F/a-HfO2 at 6.7 F atoms nm⁻², Ru atom (bonded to 10 C, and to Hf of the surface) of intact adsorbed RuCp2, areal coverage of 0.84 per square nanometer; PBEsol ΔSCF on r2SCAN+rVV10 geometries (remark: not checked against measurements; one small patch, and a learned potential made the glass; the surface is metastable, as it has a lower form; less sure for a transition metal in a compound); core-level Ru 3d5/2 binding-energy shift (relative to Ru bonded to 10 C in gaseous RuCp2) 0.45 eV
bare W(110) slab, Ru atom (bonded to 7 C, and to 3 W of the surface) of intact adsorbed (2,4-dimethylpentadienyl)(ethylcyclopentadienyl)ruthenium, areal coverage of 0.88 per square nanometer; r2SCAN ΔSCF on r2SCAN+rVV10 geometries (remark: not checked against measurements; partly dissociated, with a bond stretched by over 18%; less sure for a transition metal in a compound); core-level Ru 3d5/2 binding-energy shift (relative to Ru bonded to 10 C in gaseous Ru(EtCp)(dmpd), after adding the adsorbate-free surface's work function) -0.76 eV
RuAl(110) (clean surface), surface Ru atom (bonded to 6 Al and 4 Ru, and to O of the adsorbate; level with the adsorbate-free surface's top heavy atom) beside intact adsorbed phenol, areal coverage of 1.00 per square nanometer; r2SCAN ΔSCF on r2SCAN+rVV10 geometries (remark: its lab check passed, but had no case like this); Ru 3d5/2 binding energy shift relative to the substrate peak -0.07 eV; ΔBE_initial(Ru 3d5/2) vs. substrate peak 0.07 eV; ΔBE_final(Ru 3d5/2) vs. substrate peak -0.14 eV
Pt(111)-(2×2) with 0.25 ML of O in fcc sites, Ru atom (in C9H9O3Ru; bonded to 7 C, and to Pt of the surface) of the adsorbed product of the step Ru(dmbd)(CO)3 → C9H9O3Ru* + H* (Ru(dmbd)(CO)3 dissociates at a C-H bond of one of the diene's methyls; dmbd = 2,3-dimethylbutadiene), areal coverage of 0.94 per square nanometer; PBEsol ΔSCF on r2SCAN+rVV10 geometries (remark: not checked against measurements; the program warned about the relaxation's electronic state; the product may have lower forms; less sure for a transition metal in a compound); core-level Ru 3d5/2 binding-energy shift (relative to Ru bonded to 7 C in gaseous Ru(dmbd)(CO)3, after adding the adsorbate-free surface's work function) -0.96 eV
adsorbate-free (100) surface of Si0.5Ge0.5 with p(2×2)-ordered tilted dimers, Ru atom (bonded to 8 C, and to Si and Ge of the surface) of intact adsorbed RuCp2, areal coverage of 0.82 per square nanometer; r2SCAN ΔSCF on r2SCAN+rVV10 geometries (remark: not checked against measurements; one random arrangement of the alloy; partly dissociated, with a bond stretched by over 18%; less sure for a transition metal in a compound); core-level Ru 3d5/2 binding-energy shift (relative to Ru bonded to 10 C in gaseous RuCp2) -0.25 eV; initial-state part of the Ru 3d5/2 shift (relative to Ru bonded to 10 C in gaseous RuCp2) 2.13 eV; final-state (screening) part of the Ru 3d5/2 shift (relative to Ru bonded to 10 C in gaseous RuCp2) -2.38 eV
hydroxylated α-Al2O3(0001) surface with 15.3 bridging OH groups per nm², Ru atom (in a molecule with no bond to the surface; bonded to 10 C) of intact adsorbed Ru(EtCp)2, areal coverage of 0.73 per square nanometer; PBEsol ΔSCF on r2SCAN+rVV10 geometries (remark: not checked against measurements; less sure for a transition metal in a compound); core-level Ru 3d5/2 binding-energy shift (relative to Ru bonded to 10 C in gaseous Ru(EtCp)2) -0.80 eV